Calculated properties

## LaY3Si4 in Cm
HSE06 results
calculated band gap: 0.00 eV

## PdSnSe₄ in C2/m, nanosheet, 1-layer slab
LDA results
remark: doubtful: it includes the strain energy of another functional's geometry
ΔE_f: -0.25 eV per atom

## Sc2Co3Ga in R-3m, neutral O interstitial, 24-atom cell
r2SCAN results
max. displacement of host atoms: 0.333 Å

## Ba₂IrO₄ in I4/mmm, P on the Ir site, 1/5 substitution
PBEsol results
energy of substitution: -4.00 eV

## LaCu₂Bi₂S₂O₄ in C2/m, I on the S site, 1/8 substitution
LDA results
DOS within ~0.4 eV of E_F: 0.281 states/eV per atom

## Al₂MoO₆ in P4₂/mnm
PBEsol results
mean atomic volume: 9.6 Å3/atom

## Zr₄ZnGa in P4/mcc, (1 0 1)-oriented surface, film thickness 8.2 Å
r²SCAN+SOC results
DOS within ~0.2 eV of E_F: 1.092 states/eV per atom

## In₅Ga₃As₅Sb₃ in Cm
r2SCAN results
calculated gap between the highest occupied and lowest unoccupied levels: 0.000 eV

## VMo4 in R-3m, (0001) surface, 13.4 Å film
HSE06 results
electron work function: 3.88 eV

## PdNb₂Te₄Se₂ in Cm
r²SCAN-L results
remark: doubtful: it includes the strain energy of another functional's geometry
excess enthalpy over a mechanical mixture of C2/m PdNb₂Se₆ and C2/m PdNb₂Te₆: 2.166 meV/atom

## AuCuIn in I4mm, (1 1 0)-oriented surface, film thickness 9.6 Å
BLYP results
remark: doubtful
DOS within ~0.2 eV of E_F: 0.323 states/eV per atom

## SnGe3Te4 in R3m
SG4 results
calculated gap between the highest occupied and lowest unoccupied levels: 0.075 eV

## Na₂PdH₆ in Fm3̄m
r2SCAN results
mean atomic volume: 10.7 Å3/atom

## LiCuIn₂S₄ in I4̄
LDA+U results
calculated widest band gap in the vicinity of the Fermi level: 1.222 eV
calculated gap between the highest occupied and lowest unoccupied levels: 1.222 eV

## beta-V2O5 in P21/m, Ge substituting for O (site 5 of 5), 1 in 20
B3LYP results
calculated gap between the highest occupied and lowest unoccupied levels: 1.254 eV
net spin magnetic moment per cell: 4 μ_B

## Pb3S2Se in Immm, (100) surface, 10.5 Å film
r2SCAN results
average nearest-neighbor distance: 2.872 Å
film thickness (nucleus to nucleus): 8.565 Å
min. internuclear distance: 2.803 Å